Calculated properties

## 3C-SiC [F-43m], Hf dopant on a C site, q = 0, Hf displaced into an interstitial–vacancy-like geometry, n_def = 1 × 10²⁰ cm⁻³
HSE06 (partly with r2SCAN force constants) + T-matrix and Boltzmann transport results
remark: the same calculation in r2SCAN missed its lab check; may not be converged in the phonon mesh; from a small supercell, whose images affect the defect strongly
lattice thermal conductivity at 300 K with defect scattering from the mass difference only: 173 W/m·K
lattice thermal conductivity at 300 K with defect scattering from force-constant changes only: 213 W/m·K

## α-Al2O3, In dopant on an Al site, charge state 0, 1×10²⁰ defects per cm³
HSE06 (partly with r2SCAN force constants) + T-matrix and Boltzmann transport results
remark: the same calculation in r2SCAN missed its lab check
κ_lat perpendicular to c at 300 K: 27.6 W/m·K
phonon thermal conductivity parallel to the c-axis at T = 300 K: 28.3 W/m·K